Calculated properties

r²SCAN predicts that BaCaY4O8 [F-43m] has a directionally averaged hole effective mass (harmonic mean) of 1.810 m_0, a maximum phonon frequency at Γ (simulation cell) of 580.5 1/cm and an energy relative to the composition-weighted average of BaY2O4 and CaY2O4 in their Fd-3m forms of 10.83 meV per atom. r²SCAN gives CsRbLi4Bi2 [Pmm2] (remark: doubtful) a directionally averaged hole effective mass (harmonic mean) of 0.269 m_0.